Calculated properties

## FeGaNbNi (I4̄m2), (100) slab, d_slab = 7.7 Å
HSE06 results
work function φ: 4.25 eV

## HfZr2Ru3 (P-3m1), (10-10) surface, 11.8 Å film
PBEsol results
E_surf: 2.60 J m⁻²